Crystal & Space group & System & Theory & Remark & Result \\
\hline
rhombohedral Sb$_2$Te$_3$ & R$\bar{3}$m, rhombohedral & Mn incorporated on the Sb sublattice, substituted fraction x = 1/14 & HSE & doubtful: it includes the strain energy of another functional's geometry & substitution energy -0.9 eV \\
AlAu$_2$Pd$_3$ & C2/m, monoclinic & neutral Au monovacancy (site 3 of 3), supercell of 36 atoms & r2SCAN+SOC & - & DOS within ~0.4 eV of E$_F$ 0.294 states/eV per atom \\
Mg2Sn2P3As & C2 & In substituting for Mg, 1 in 12 & TM & doubtful: it includes the strain energy of another functional's geometry & substitution energy 1.5 eV \\
ε-InSe & - & Ir incorporated on the In sublattice (site 2 of 2), substituted fraction x = 1/16 & HSE06+D3(BJ) & - & calculated energy gap between occupied and unoccupied states 0.000 eV \\